Relaxed structures from a DFT study of the aqueous cleavage of the Si-Br bond of Si(SiH3)3-Br (a cluster model of silicon after a halogen's etch) by F⁻; 4 further explicit waters

They can include metastable forms and fragments. Learned potentials proposed many of the starting structures.

The reactants' complex (1 Br, 1 F, 17 H, 4 O and 4 Si atoms, charge -1, singlet), relaxed in B3LYP-D4 in a continuum of water:
27
pbc="F F F"
Si -1.297 1.36 -0.672
Si 0.985 1.345 -1.2
Si 2.077 -0.667 -1.692
Si 2.233 2.733 0.226
Br 1.078 2.487 -3.223
F -0.434 -1.414 -0.164
O -1.468 -2.532 -2.273
O 0.922 -0.701 1.988
O -1.486 -0.398 3.522
O -2.51 -1.721 1.348
H -1.741 2.766 -0.9
H -1.552 1.045 0.751
H -2.086 0.493 -1.577
H 3.347 -0.287 -2.373
H 2.43 -1.447 -0.483
H 1.286 -1.487 -2.642
H 1.616 4.085 0.253
H 3.622 2.852 -0.289
H 2.273 2.192 1.609
H -1.044 -2.089 -1.488
H -0.813 -2.449 -2.981
H 0.184 -0.518 2.606
H 0.46 -0.98 1.158
H -1.819 0.511 3.475
H -1.934 -0.869 2.774
H -2.611 -2.67 1.509
H -1.719 -1.638 0.74

The products' complex (1 Br, 1 F, 17 H, 4 O and 4 Si atoms, charge -1, singlet), relaxed in B3LYP-D4 in a continuum of water:
27
pbc="F F F"
Si 0.193 -3.231 -0.461
Si 1.818 -1.626 0.094
Si 1.428 0.529 -0.752
Si 2.54 -1.688 2.33
Br -0.707 -0.679 1.711
F 3.168 -2.14 -0.767
O -0.996 3.779 -0.473
O -0.94 2.686 2.088
O -2.537 2.131 -2.028
O -2.852 -0.302 -0.795
H 0.814 -4.236 -1.374
H -0.304 -3.966 0.73
H -0.96 -2.637 -1.184
H 2.467 0.826 -1.783
H 0.107 0.642 -1.416
H 1.542 1.572 0.298
H 1.751 -2.642 3.149
H 3.96 -2.15 2.36
H 2.5 -0.348 2.969
H -1.519 3.175 -1.058
H -0.102 3.777 -0.847
H -0.947 3.052 1.174
H -0.839 1.721 1.967
H -2.101 1.96 -2.877
H -2.625 1.241 -1.604
H -2.645 -1.033 -1.398
H -2.214 -0.415 -0.054

An intermediate (1 Br, 1 F, 17 H, 4 O and 4 Si atoms, charge -1, singlet), relaxed in B3LYP-D4 in a continuum of water:
27
pbc="F F F"
Si 1.521 -2.379 0.289
Si 1.436 -0.4 -0.96
Si -0.686 0.371 -1.586
Si 3.141 -0.112 -2.54
Br 0.672 -2.401 -2.981
F 1.873 0.758 0.228
O -1.724 2.876 1.905
O 0.149 0.901 2.438
O -3.574 0.938 1.264
O -1.783 -0.995 2.018
H 0.185 -3.025 0.383
H 2.499 -3.353 -0.257
H 1.947 -2.069 1.688
H -1.754 -0.612 -1.276
H -1.007 1.621 -0.835
H -0.743 0.71 -3.031
H 3.949 -1.346 -2.717
H 2.611 0.315 -3.86
H 4.078 0.958 -2.08
H -2.437 2.249 1.623
H -1.476 3.349 1.097
H -1.006 -0.391 2.138
H -0.445 1.667 2.249
H 0.808 0.91 1.719
H -3.719 0.888 0.307
H -1.532 -1.601 1.304
H -2.981 0.172 1.473
